{"compound": "interstitially dissolved F in the subsurface region of NiSi(010) terminated by Ni and Si", "system": "a, b, c labelled so that b < a < c, 1.7 F atoms per square nanometre, most stable site no deeper than 2.15 Å", "method": "BEEF-vdW on rescaled rev-vdW-DF2 geometries", "remark": "the same calculation in rev-vdW-DF2 missed its lab check on pure metals; metastable, as a structure with a displaced host atom lies lower", "absorption energy (F taken from gaseous HF minus ½ H2, negative if exothermic) [eV]": 2.39, "energy relative to F on the surface [eV]": 3.97}
{"compound": "F absorbed interstitially just under the (110) surface of Nb", "system": "F coverage of 1.6 atoms/nm², most favorable site 2.15 to 4.3 Å beneath the surface", "method": "RPBE on rescaled rev-vdW-DF2 geometries", "remark": "the same calculation in rev-vdW-DF2 missed its lab check on pure metals", "absorption energy (F taken from gaseous HF minus ½ H2, negative if exothermic) [eV]": 1.29, "energy relative to F on the surface [eV]": 3.00}
{"compound": "subsurface interstitial P under the Si-terminated IrSi(011) surface", "system": "axes b < a < c, 1.3 P atoms/nm², most stable site up to 2.15 Å deep", "method": "r2SCAN+rVV10 on rescaled rev-vdW-DF2 geometries", "remark": "the same calculation in rev-vdW-DF2 missed its lab check on pure metals; a host atom moved far off its site; metastable, as a structure with a displaced host atom lies over 1 eV lower", "absorption energy (P taken from gaseous PH3 minus 3/2 H2, negative if exothermic) [eV]": 1.42, "energy relative to P on the surface [eV]": 2.25}
{"compound": "F absorbed interstitially just under the (111) surface of Mo", "system": "most stable subsurface site within 2.15 Å of the surface, 1.9 F per nm²", "method": "r2SCAN+rVV10 on rescaled rev-vdW-DF2 geometries", "remark": "the same calculation in rev-vdW-DF2 missed its lab check on pure metals", "absorption energy (F taken from gaseous HF minus ½ H2, negative if exothermic) [eV]": 3.35, "energy relative to F on the surface [eV]": 5.08}
{"compound": "subsurface interstitial F in the ferromagnetic Co(0001) slab", "system": "F coverage of 2.1 atoms/nm², most favorable site 2.15 to 4.3 Å beneath the surface", "method": "BEEF-vdW on rescaled rev-vdW-DF2 geometries", "remark": "the same calculation in rev-vdW-DF2 missed its lab check on pure metals", "absorption energy (F taken from gaseous HF minus ½ H2, negative if exothermic) [eV]": 3.96, "energy relative to F on the surface [eV]": 4.54}
{"compound": "subsurface interstitial B under the Al/Rh-terminated RhAl(110) surface", "system": "1.3 B atoms/nm², most stable site up to 2.15 Å deep", "method": "rev-vdW-DF2", "remark": "this method missed its lab check on pure metals", "absorption energy (B taken from gaseous BH3 minus 3/2 H2, negative if exothermic) [eV]": 0.32, "energy relative to B on the surface [eV]": 0.72}
{"compound": "P absorbed interstitially just under the (100) surface of Rh", "system": "P coverage of 1.7 atoms/nm², most favorable site 2.15 to 4.3 Å beneath the surface", "method": "rev-vdW-DF2", "remark": "this method missed its lab check on pure metals; a host atom moved far off its site", "absorption energy (P taken from gaseous PH3 minus 3/2 H2, negative if exothermic) [eV]": 0.14, "energy relative to P on the surface [eV]": 3.13}
{"compound": "subsurface interstitial O under the W(100) surface", "system": "1.2 O atoms/nm², most stable site 2.15 to 4.3 Å deep", "method": "r2SCAN+rVV10 on rescaled rev-vdW-DF2 geometries", "remark": "the same calculation in rev-vdW-DF2 missed its lab check on pure metals", "absorption energy (O taken from gaseous H2O minus H2, negative if exothermic) [eV]": 2.87, "energy relative to O on the surface [eV]": 4.73}
{"compound": "subsurface Cl interstitial at the Si-terminated NbSi2(10-12) surface", "system": "Cl coverage of 1.0 atoms/nm², most favorable site 2.15 to 4.3 Å beneath the surface", "method": "BEEF-vdW on rescaled rev-vdW-DF2 geometries", "remark": "the same calculation in rev-vdW-DF2 missed its lab check on pure metals; metastable, as a structure with a displaced host atom lies over 1 eV lower", "absorption energy (Cl taken from gaseous HCl minus ½ H2, negative if exothermic) [eV]": 6.42}
{"compound": "interstitially dissolved P in the subsurface region of TiSi(210) terminated by Si and Ti", "system": "axes b < c < a, 1.0 P atoms/nm², most stable site 2.15 to 4.3 Å deep", "method": "BEEF-vdW on rescaled rev-vdW-DF2 geometries", "remark": "the same calculation in rev-vdW-DF2 missed its lab check on pure metals; metastable, as a structure with a displaced host atom lies over 1 eV lower", "absorption energy (P taken from gaseous PH3 minus 3/2 H2, negative if exothermic) [eV]": 2.23, "energy relative to P on the surface [eV]": 3.20}
{"compound": "O absorbed interstitially just under the (100) surface of Ir", "system": "O coverage of 1.7 atoms/nm², most favorable site 2.15 to 4.3 Å beneath the surface", "method": "r2SCAN+rVV10 on rescaled rev-vdW-DF2 geometries", "remark": "the same calculation in rev-vdW-DF2 missed its lab check on pure metals; the real surface reconstructs, unlike this one", "absorption energy (O taken from gaseous H2O minus H2, negative if exothermic) [eV]": 4.52, "energy relative to O on the surface [eV]": 4.10}
{"compound": "subsurface interstitial B under the Si-terminated hexagonal MoSi2(10-11) surface", "system": "most stable subsurface site within 2.15 Å of the surface, 1.4 B per nm²", "method": "RPBE on rescaled rev-vdW-DF2 geometries", "remark": "the same calculation in rev-vdW-DF2 missed its lab check on pure metals", "absorption energy (B taken from gaseous BH3 minus 3/2 H2, negative if exothermic) [eV]": -0.19, "energy relative to B on the surface [eV]": 0.47}